Computed values

Crystal  Space group  Theory  Result
CaAlH5  P21/c  r2SCAN  n(Al 3p) per atom summed over filled states 2.0; centre of gravity of the occupied Al 3p states with respect to the top of the valence band -3.52 eV; n(H 1s) per atom summed over filled states 1.4; centre of gravity of the occupied H 1s states with respect to the top of the valence band -2.86 eV
Rh3PtBi4  P2/m  r2SCAN  n(Bi 6p) per atom summed over filled states 3.0; normalized first moment of the occupied Bi 6p projected density of states about E_F -3.70 eV
BaMg2Ti2O7  Imm2  r2SCAN  n(Ba 5p) per atom summed over filled states 5.9; centre of gravity of the occupied Ba 5p states with respect to the top of the valence band -10.34 eV; n(Ti 3d) per atom summed over filled states 2.0; centre of gravity of the occupied Ti 3d states with respect to the top of the valence band -3.18 eV; n(O 2p) per atom summed over filled states 5.1; centre of gravity of the occupied O 2p states with respect to the top of the valence band -2.38 eV
Sc2CuGe2  C2/m  r2SCAN  n(Ge 4p) per atom summed over filled states 3.3; normalized first moment of the occupied Ge 4p projected density of states about E_F -3.25 eV